formula & symmetry & functional & result \\
\hline
CuSn$_2$O$_3$ & P2$_1$/m, no. 11 & r²SCAN+rVV10 & volumetric mass density 6.87 g cm⁻³; signed distance to the hull of all other phases (positive above) 77 meV per atom; cohesive energy E$_c$ 4.66 eV per atom; electronic density of states at the Fermi level N(E$_F$) 0.08 per eV per atom \\
Ba$_3$P$_2$F$_4$ & C222, no. 21 & r2SCAN & modulus of rigidity 19 GPa; E 51 GPa \\
MnInSi & P2$_1$, no. 4 & r2SCAN & volumetric mass density 6.50 g cm⁻³; cohesive energy E$_c$ 3.62 eV per atom; electronic density of states at the Fermi level N(E$_F$) 0.34 per eV per atom \\
FeSnN2 & Pna21 & r2SCAN & ΔH$_f$ 0.14 eV per atom \\
Ba$_2$Sr$_2$BeO$_5$ & Cmcm, no. 63 & r2SCAN & ΔH$_f$ -2.82 eV per atom \\
Cr$_2$Ge$_3$O$_9$ & C2/c, no. 15 & r2SCAN & volumetric mass density 5.82 g cm⁻³; signed distance to the hull of all other phases (positive above) 49 meV per atom; cohesive energy E$_c$ 5.15 eV per atom \\
Cu$_2$Ga$_2$TaSe$_5$ & P$\bar{3}$m1, no. 164 & r²SCAN+rVV10 & atomic volume 20.9 Å^3/atom \\
NbCr$_2$P$_2$ & P$\bar{3}$, no. 147 & r2SCAN & maximum magnetic moment on an individual atom 2.59 μB; saturation magnetic polarisation J$_s$ 0.00 T; absolute spin polarisation at the Fermi level 0.00 % \\
Ru3Ge & I-4 & r2SCAN & net magnetization 0.00 μB/atom \\
ZrWSe$_4$ & P3, no. 143 & r²SCAN+rVV10 & atomic volume 24.1 Å^3/atom \\
Sc$_4$PtSi$_4$ & C2/m, no. 12 & r2SCAN & modulus of rigidity 69 GPa; E 173 GPa \\
ZrNbN$_2$ & R$\bar{3}$m, no. 166 & r2SCAN & net magnetization 0.00 μB/atom \\
Sb$_2$B$_3$N$_3$Te$_2$Br$_2$ & P321, no. 150 & r²SCAN+rVV10 & compression modulus 47 GPa \\
Ba$_2$SrIrO$_6$ & C2/m, no. 12 & r2SCAN & ΔH$_f$ -2.32 eV per atom \\
Cs$_4$SnTe$_4$(105) & I$\bar{4}$2m, no. 121 & r²SCAN+rVV10 & surface energy γ 0.26 J m-2 \\
K24Al2Si2Sb6P6Te & P-3 & diffusion Monte Carlo on cohesion (with LDA's fixed nodes) & E$_{coh}$ (DMC) 2.39 eV per atom \\